Q: What does DFT (PBEsol) give for a (001) slab of Ir2Rh in I41/amd (17.2-Å-thick slab)?
A: The density of states within about 0.2 eV of the Fermi level is 1.064 states/eV per atom.

Q: What does HISS give for a (11-20) slab of Ti2PdN in R-3m (5.9-Å-thick slab)?
A: The calculated band gap is 0.00 eV.

Q: What does DFT (LDA) give for AgGaOS in P21/c?
A: The calculated smallest direct gap is 0.613 eV.

Q: What does DFT (PBEsol) give for the (100) surface of Rh3Al in I4/mmm (5.7 Å film)?
A: The density of states within about 0.2 eV of the Fermi level is 1.184 states/eV per atom.

Q: What does MACE-MPA-0 (machine-learned potential) give for a (100) slab of Ba2Cu3Se2O2 in I4/mmm (6.0-Å-thick slab)?
A: The surface energy is 0.54 J/m2.

Task: estimate the vdW-DF2 result for ErCoSi2 in Cmcm (remark: doubtful: it includes the strain energy of another functional's geometry).
Answer: energy of formation -0.43 eV/atom

Task: estimate the r2SCAN+SOC result for a (101) slab of IrAuSn4 in P4/mmm (7.5-Å-thick slab) (remark: doubtful: it includes the strain energy of another functional's geometry).
Answer: surface energy 0.53 J/m2

Task: estimate the hybrid DFT (HSE06) result for Pb at the Mg position (Pb_Mg) in MgLaCuGa in F-43m (on 1 of 8 sublattice sites) (remark: doubtful: it includes the strain energy of another functional's geometry).
Answer: substitution energy 0.20 eV